Computed values

Compound	Symmetry	Method	Formation enthalpy [eV/atom]
La2Fe2CSi2	C2/m	DFT-PBEsol	-0.6